Calculated properties

| Compound | System | Theory | Remark | Energy change on moving the solute from a substitutional site in bulk RuAl to the most stable segregation site [eV] |
|---|---|---|---|---|
| substitutional Cl at the Al site of the Σ5 (310)[001] symmetric tilt grain boundary in CsCl-type RuAl | A = 0.84 nm² per solute | DFT-PBEsol | not checked against measurements | -1.82 |